{"compound": "Heusler InCu₂Sc", "space_group": "Fm3̄m, #225", "system": "under biaxial strain of +2% in the (001) plane, other dimensions fixed", "method": "CHGNet 0.3.0 (machine-learned potential)", "lowest zone-center optical phonon frequency (negative if imaginary) [1/cm]": 29.53}
{"compound": "Ru₂SrGeAs", "space_group": "I4mm, #107", "method": "r2SCAN", "density of electronic states g(E) within roughly 0.2 eV on either side of the Fermi level [states/eV per atom]": 0.479, "free-carrier plasma energy averaged over all directions [eV]": 3.775, "basal-plane Drude plasma energy ħω_p [eV]": 3.432, "c-axis unscreened plasma energy [eV]": 4.380, "orientation-averaged ρλ product [10⁻¹⁶ Ω m²]": 17.11, "ρ0λ within the basal plane [10⁻¹⁶ Ω m²]": 20.51}
{"compound": "NbTaAs₂P₂", "space_group": "P1̄, #2", "method": "r2SCAN", "highest Γ-point phonon frequency of the simulation cell [1/cm]": 373.4, "energy relative to the composition-weighted average of NbAsP and TaAsP in their C2/m forms [meV atom⁻¹]": -0.515}
{"compound": "MgZnSe2", "space_group": "Pmc21", "method": "r2SCAN", "conduction-band effective mass [mₑ]": 0.18}
{"compound": "CuAuAgSbTe₄", "space_group": "P222, #16", "method": "PBEsol", "lowest zone-center optical phonon frequency (negative if imaginary) [1/cm]": 42.60}
{"compound": "ZrHfGeP", "space_group": "R3m, #160", "method": "r2SCAN", "remark": "doubtful", "phonon-limited in-plane resistivity ρab at 300 K [uOhm cm]": 124.1, "phonon resistivity ρph parallel to c at T = 300 K [uOhm cm]": 177.1, "λ": 1.270, "electronic MFP λe (T = 300 K) [nm]": 1.486}
{"compound": "Al₂GaInN₄", "space_group": "R3̄m, #166", "system": "+2% biaxial strain parallel to (0001)", "method": "PBEsol on HSE06 bands + SOC", "direction-averaged μe at 300 K [cm² V⁻¹ s⁻¹]": 422.3, "mean electron mobility in the plane of strain at 300 K [cm² V⁻¹ s⁻¹]": 409.7, "electron mobility perpendicular to the strained plane at 300 K [cm² V⁻¹ s⁻¹]": 447.6, "directionally averaged hole mobility at 300 K [cm² V⁻¹ s⁻¹]": 40.60, "average hole drift mobility in the plane of strain at 300 K [cm² V⁻¹ s⁻¹]": 26.96, "component of the hole mobility tensor normal to the strained plane at 300 K [cm² V⁻¹ s⁻¹]": 67.90}
{"compound": "TaCaP₂", "space_group": "R3̄m, #166", "method": "PBEsol", "cell volume per atom [A^3/atom]": 18.6}
{"compound": "MgHg4SeTe4", "space_group": "Imm2", "system": "at 4 GPa", "method": "LC-ωPBE", "calculated band gap [eV]": 4.90}
{"compound": "NaBC", "space_group": "P63/mmc", "system": "+3% biaxial strain in the (0001) plane, other dimensions held", "method": "TM", "strain energy [meV atom⁻¹]": 27.65, "average of the two in-plane principal stresses (tension taken as positive) [GPa]": 15.13}
{"compound": "BaTiNb2O8", "space_group": "P-3m1", "method": "HSE06", "calculated band gap [eV]": 4.54}
{"compound": "Pb₃Ru₅", "space_group": "Cmmm, #65", "method": "PET-OMat-S (machine-learned potential)", "incompressibility [GPa]": 152}